Calculated properties

amorphous Ta0.45Si0.35Y0.15Sc0.05O1.06N0.71 was studied in a learned potential, where its mass density equals 5.912 g/cm3, its atom density equals 73.74 atoms/nm³ and its ⟨CN_cation⟩ equals 5.12.
Within r2SCAN+rVV10, amorphous Ag15Te13Se72 (at.%) (remark: a learned potential made the glass) is found to have a mass density of 5.400 g/cm3, a Young's modulus (Y) of 22.0 GPa, a ⟨CN⟩ of 2.92, an average nearest-neighbor bond length of 2.590 Å and a formation energy per atom (E_form) of 0.0738 eV/atom.
Within a learned potential, amorphous La2O3–Al2O3–SiO2 (43.5 mol% La2O3, 30.4 mol% Al2O3, 26.1 mol% SiO2) is found to have a mass density of 4.750 g/cm3, an atom density of 68.01 atoms/nm³ and a ⟨CN_cation⟩ of 5.594.
Within r2SCAN+rVV10, amorphous Ge28Te22S50 (at.%) (remark: a learned potential made the glass) is found to have a mass density of 3.556 g/cm3, a Young's modulus (Y) of 16.7 GPa, a ⟨CN⟩ of 2.56, an average nearest-neighbor bond length of 2.340 Å and a formation energy per atom (E_form) of -0.197 eV/atom.
amorphous B0.5Si0.5O0.89N0.57 was studied in r2SCAN+rVV10 (remark: a learned potential made the glass), where its mass density equals 2.268 g/cm3, its Young's modulus (Y) equals 89.5 GPa, its ⟨CN_cation⟩ equals 3.47, its average nearest-neighbor bond length equals 1.563 Å and its formation energy per atom (E_form) equals -1.98 eV/atom.
amorphous Al39Si35Mg26 oxide was studied in a learned potential, where its mass density equals 2.642 g/cm3, its atom density equals 78.80 atoms/nm³ and its ⟨CN_cation⟩ equals 4.314.
Within r2SCAN+rVV10, amorphous Sn15Ag10Sb25Se50 (at.%) (remark: a learned potential made the glass) is found to have a mass density of 5.797 g/cm3, a Young's modulus (Y) of 25.6 GPa, a ⟨CN⟩ of 3.28, an average nearest-neighbor bond length of 2.738 Å and a formation energy per atom (E_form) of -0.207 eV/atom.
Within r2SCAN+rVV10, amorphous SiO2–La2O3–CaO (64.2 mol% SiO2, 23.5 mol% La2O3, 12.3 mol% CaO) (remark: a learned potential made the glass) is found to have a mass density of 4.270 g/cm3, a Young's modulus (Y) of 72.8 GPa, a ⟨CN_cation⟩ of 5.52, an average nearest-neighbor bond length of 2.171 Å and a formation energy per atom (E_form) of -3.37 eV/atom.
amorphous Co68B22Mo10 was studied in r2SCAN (remark: a learned potential made the glass), where its mass density equals 8.552 g/cm3, its ⟨CN⟩ equals 12.1, its average nearest-neighbor bond length equals 2.429 Å and its formation energy per atom (E_form) equals 0.0486 eV/atom.
Within a learned potential, amorphous Sb24Ge11.5S41.3Se23.2 is found to have a mass density of 3.955 g/cm3 and an atom density of 34.44 atoms/nm³.
amorphous Ge35As15Sb13Te37 was studied in r2SCAN+rVV10 (remark: a learned potential made the glass), where its mass density equals 5.457 g/cm3, its Young's modulus (Y) equals 29.4 GPa, its ⟨CN⟩ equals 3.02, its average nearest-neighbor bond length equals 2.658 Å and its formation energy per atom (E_form) equals 0.0727 eV/atom.
amorphous Ta76Bi24 oxide was studied in r2SCAN+rVV10 (remark: a learned potential made the glass), where its mass density equals 7.770 g/cm3, its Young's modulus (Y) equals 76.0 GPa, its ⟨CN_cation⟩ equals 5.62, its average nearest-neighbor bond length equals 2.041 Å and its formation energy per atom (E_form) equals -2.73 eV/atom.